At the DFT-HSE06 level, a neutral Rh interstitial in Ca2TiRh4As3 (P-4m2) (30-atom cell) shows a DOS within ~0.4 eV of EF of 0.360 states/eV per atom. At the DFT-r2SCAN level, CrCo5As (P4/mmm) (remark: doubtful) shows a DOS within ~0.4 eV of EF of 0.890 states/eV per atom, a DOS spin polarization near EF of -73.91 % and a maximum site-projected spin moment of 2.431 μ_B. At the r²SCAN+SOC level, Mo4C3Si (Pmm2) shows a DOS within ~0.4 eV of EF of 0.347 states/eV per atom. At the r²SCAN-L level, C3 N4 Nb7 (P-6m2, hexagonal) shows a DOS within ~0.4 eV of EF of 0.473 states/eV per atom. According to DFT-HSE06, Pt substituting for Ru in MgRuFeP2 (I-4m2) (1 in 5) has a DOS within ~0.4 eV of EF of 0.258 states/eV per atom. At the TM level, Hf1 Si8 Ti2 Zr1 (Pmm2, orthorhombic) shows a DOS within ~0.4 eV of EF of 0.281 states/eV per atom. According to DFT-PBEsol, Fe_Pd in Al2 Pd1 (Fm-3m, cubic) (1 in 16) has a DOS within ~0.4 eV of EF of 0.399 states/eV per atom. According to mBEEF, Bi substituting for Se (next to 5 Ag and 1 Te) in Ag4TeSe5 (I4/m) (1 in 15) has a DOS within ~0.4 eV of EF of 0.421 states/eV per atom.